DFT results

WF6 adsorbed on OH-terminated amorphous SiO2 (4.1 OH nm⁻²), coverage 0.69 per nm², reacted: split into WF5 (on O) and F (on Si), 1 W-F bond opened | ωB97M-V//r2SCAN+rVV10 (remark: the same calculation in r2SCAN+rVV10 missed its lab check; one small patch, and a learned potential made the glass; the surface is metastable, as it has a lower form; other products may be lower) | reactive adsorption energy from the gas (negative if exothermic): -1.57 eV